Simulation summary

Calculations on gaseous FeF(CO)3⁺ (quintet, cation of: tricarbonylfluoroiron) with ωB97X-D3(BJ) yield a maximum bond angle θ(C-Fe-F) of 113 degrees.